With r2SCAN, we obtain for a Se dopant on a Sn site (Se_{Sn}) in antiperovskite SnSr3O (1 in 8) (remark: doubtful) a substitutional energy of -0.2 eV.

Calculations on an In dopant on a Ga site (In_{Ga}) (next to 2 As, 1 P and 1 Sb) in Ga6PAs3Sb2 (space group C2) (1 in 24) with HSE06 yield a substitutional energy of 0.3 eV.

With rVV10, we obtain for a P dopant on a C site (P_{C}) (site 2 of 2) in C3N (space group Cmmm) (1 in 24) (remark: doubtful) a substitutional energy of 3.6 eV.

Calculations on a Cu dopant on a Pd site (Cu_{Pd}) in Zn2PdTi (space group F-43m) (1 in 8) with PBEsol (remark: doubtful) yield a substitutional energy of 0.9 eV.

Calculations on a Nb dopant on a Cu site (Nb_{Cu}) in cubic copper nitride (1 in 24) with PET-OMat-S (machine-learned potential) yield a substitutional energy of 1.2 eV.

Calculations on Zn substituting for Bi in Ba2BiNbO6 (space group C2/m) (1 in 4) with HSE06 (remark: doubtful: it includes the strain energy of another functional's geometry) yield a substitutional energy of 0.1 eV.

With PET-OMat-S (machine-learned potential), we obtain for a Bi dopant on a Te site (Bi_{Te}) (site 7 of 8) in Hg10SSeTe8 (space group P1) (1 in 16) a substitutional energy of 1.1 eV.

With PBEsol, we obtain for a Pt dopant on a Ti site (Pt_{Ti}) (site 1 of 2) in Ti2Si2MoC5 (space group P3m1) (1 in 8) a substitutional energy of 2.0 eV.

With MACE-MPA-0 (machine-learned potential), we obtain for O substituting for C in Ta3Al2C (space group P4132) (1 in 4) a substitutional energy of -1.3 eV.

Calculations on a Bi dopant on a Ca site (Bi_{Ca}) in CuCaO2 (space group P4/mmm) (1 in 8) with r2SCAN yield a substitutional energy of 4.5 eV.

Calculations on Au substituting for Zn in Mg3Cu2Zn2P4 (space group P-3m1) (1 in 8) with PBEsol yield a substitutional energy of 0.3 eV.

With r2SCAN+SOC, we obtain for a Pb dopant on a Mg site (Pb_{Mg}) (13-fold site) in Pt3Hf2Mg2 (space group R3m) (1 in 8) (remark: doubtful: it includes the strain energy of another functional's geometry) a substitutional energy of 1.8 eV.

With PBEsol, we obtain for a Zr dopant on a Ti site (Zr_{Ti}) in AlPtCoTi (space group I-4m2) (1 in 8) a substitutional energy of 0.4 eV.

Calculations on a P dopant on a N site (P_{N}) (site 5 of 6) in Zr3Al2Zn3N8 (space group Cm) (1 in 16) with r2SCAN yield a substitutional energy of 0.8 eV.

Calculations on a Cl dopant on a S site (Cl_{S}) (site 2 of 7) in WTa3S7Se (space group Cm) (1 in 21) with r2SCAN+D3(BJ) yield a substitutional energy of -0.6 eV.

Calculations on a Zr dopant on a La site (Zr_{La}) in Ir2LaMgGe2 (space group P-3m1) (1 in 6) with HSE06 (remark: doubtful) yield a substitutional energy of 3.7 eV.